Calculated properties

Crystal  Symmetry  System  Method  Remark  E_f [eV]
Y4CoGa3  Pmm2  neutral Co-on-Ga antisite (site 2 of 3), 32-atom cell, from the pure elements  r2SCAN+rVV10  -  1.89
ordered SnS1.2Se0.8  P-3m1, No. 164  neutral S vacancy (site 1 of 3), 45-atom cell, from the pure elements  r2SCAN-L  doubtful: it includes the strain energy of another functional's geometry  1.43